Simulation summary

When a (100)-oriented tetragonal Nb2Si2W surface (space group #127) (9.8 Å thick film) is calculated with HISS+SOC, the work function is 4.48 eV.
We ran DFT-r2SCAN on the (11-20) surface of MnFe2Ni (space group R-3m) (3.6 Å film) (remark: doubtful) and found that its surface energy is 2.10 J/m2.
When trigonal IrLiMnO6 (space group #149) is calculated with DFT-r2SCAN (remark: doubtful), the volume is 10.6 Å³/atom.
When hexagonal AsNa3PSbSr3 (space group #174) is calculated with DFT-r2SCAN, the mean electron mass is 0.22 m_e.
We ran optB88-vdW on a substitutional Cr impurity at the Zn site (CrZn) in wurtzite SZn (space group #186) (25% Cr doping) and found that its net spin moment of the cell is 4 μB and its largest spin moment on one atom is 3.836 μB.
We ran DFT-r2SCAN on Sn substituting for As in BaMg2As2O8 (space group R-3) (1 in 8) and found that its calculated widest gap near the Fermi level is 4.033 eV and its calculated gap between filled and empty levels is 0.000 eV.
We ran DFT-r2SCAN on a (110)-oriented monoclinic As2Cr surface (space group #12) (8.8 Å thick film) (remark: doubtful) and found that its mean distance to the nearest neighbour is 2.413 Å, its distance between the film's outermost nuclei is 8.040 Å and its shortest distance between two atoms is 2.376 Å.
When Au3Ag7 (space group C2/m) is calculated with DFT-PBEsol, the energy of formation is -0.05 eV/atom.
When hexagonal LaPdSi (space group #194) is calculated with r²SCAN+rVV10+SOC, the density of states within about 0.2 eV of the Fermi level is 0.810 states/eV per atom.
We ran BLYP+D3(BJ) on a neutral vacant K site (VK) in monoclinic AsKS3 (space group #4) (30-site supercell, all Δμ = 0 relative to the elemental phases) (remark: doubtful: it includes the strain energy of another functional's geometry) and found that its defect formation energy is 4.60 eV.
When the (010) surface of W2Ga2Al7 (space group C2/m) (4.1 Å film) is calculated with PET-OMat-S (machine-learned potential), the surface energy is 1.30 J/m2.
When a (10-10)-oriented hP6-B2W surface (10.1 Å thick film) is calculated with DFT-PBEsol, the density of states within about 0.2 eV of the Fermi level is 0.224 states/eV per atom.
We ran DFT-PBEsol on a (110)-oriented tetragonal MgMoTi2 surface (space group #123) (9.1 Å thick film) and found that its work function is 4.32 eV.
When rutile O2Ti (space group #136) is calculated with DFT-r2SCAN, the elastic constant C44 is 129.0 GPa and the Poisson's ratio (Hill average) is 0.282. Experiment gives O2Ti (P42/mnm) a C44 of 125 GPa (rutile, single crystal, 293 K) and a Poisson's ratio of 0.28 (296 K, purity 99.6%, sample density 4.01 g/cm3).
We ran DFT (LDA) on a substitutional Hg impurity at the Ga site (HgGa) in tetragonal Cu2GaTi3 (space group #123) (1 out of 4) and found that its density of states within about 0.4 eV of the Fermi level is 1.142 states/eV per atom.
When a neutral vacant Pt site (VPt) (site 3 of 4) in monoclinic ordered PtSSe0.75Te0.25 (space group #6) (supercell of 24 atoms) is calculated with vdW-DF2, the density of states within about 0.4 eV of the Fermi level is 0.238 states/eV per atom.
We ran DFT-PBEsol on a (001)-oriented cubic ClTl surface (space group #225) (19.0 Å thick film) and found that its ionization energy is 5.33 eV.
We ran DFT-r2SCAN on cubic AgBaPdSr (space group #216) and found that its lattice constant a is 7.782 Å.
We ran r²SCAN+D3(BJ) on a sheet of VSnSSe3 (space group Pm) (1 layer) and found that its energy of formation is -0.53 eV/atom.
We ran PET-OMAD-S (machine-learned potential) on orthorhombic AgBa3Cu2In3Mg6 (space group #42) (remark: doubtful: it relaxed to a cell whose proportions differ from the given one's by over 8%) and found that its volume is 26.5 Å³/atom.
When a Zn dopant on a B site in LiBaBO$_3$ (space group P2$_1$/c) (x_Zn = 12.5%) is calculated with DD-RSH-CAM, the calculated widest gap near the Fermi level is 3.956 eV, the calculated gap between filled and empty levels is 3.939 eV, the net spin moment of the cell is 1 μB and the largest spin moment on one atom is 0.774 μB.
When neutral Ir on the Zn site (IrZn) in tetragonal B2Ir5Mg2Zn (space group #127) (supercell of 40 atoms) is calculated with DFT-HSE06, the density of states within about 0.4 eV of the Fermi level is 0.264 states/eV per atom.
We ran DFT (LDA) on a substitutional Pb impurity at the Tl site (PbTl) (12-fold site) in monoclinic AgTe2Tl3 (space group #14) (1 out of 12) (remark: doubtful: it includes the strain energy of another functional's geometry) and found that its substitution energy is 0.59 eV.
We ran rVV10 on a neutral vacant Pt site (VPt) in trigonal Pt2Se10Ta2Zr (space group #164) (supercell of 45 atoms) and found that its density of states within about 0.4 eV of the Fermi level is 0.408 states/eV per atom.